Calculated properties

Q: What does GFN1-xTB (tight binding) give for HfSi3C4 in P3m1, No. 156 (remark: doubtful)?
A: The me* is 2.81 m_e.

Task: estimate the revPBE+D3(BJ) result for Ba2AgSb in Fm-3m, No. 225 (+1.12% shear strain between [110] and [001]).
Answer: strain energy Es 0.324 meV per atom and shearing stress (τ) 0.273 GPa

Task: estimate the DFT-r2SCAN result for Hf3ZrO8 in Amm2, No. 38.
Answer: computed Eg 5.0 eV

Q: What does DFT (LDA) give for Cr4OS3Br4 in Pmm2, No. 25?
A: The total magnetic moment per atom is 1.0 Bohr magnetons per atom.